Calculated properties

gaseous SeO2Cl2, name: dichlorodioxoselenium by G0W0@ωB97X-D3(BJ)//ωB97X-D3(BJ) (remark: not checked against measurements) → binding energy of occupied level 11 counted down from the HOMO, degenerate levels counted once 21.5 eV, binding energy of occupied level 12 counted down from the HOMO, degenerate levels counted once 26.9 eV, binding energy of occupied level 13 counted down from the HOMO, degenerate levels counted once 27.7 eV, binding energy of occupied level 14 counted down from the HOMO, degenerate levels counted once 31.0 eV, binding energy of occupied level 15 counted down from the HOMO, degenerate levels counted once 33.7 eV
gaseous SiH2(OMe2), name: (dimethyl ether)dihydridosilicon by G0W0@ωB97X-D3(BJ)//ωB97X-D3(BJ) (remark: not checked against measurements) → binding energy of occupied level 11 counted down from the HOMO, degenerate levels counted once 22.7 eV, binding energy of occupied level 12 counted down from the HOMO, degenerate levels counted once 24.8 eV, binding energy of occupied level 13 counted down from the HOMO, degenerate levels counted once 33.7 eV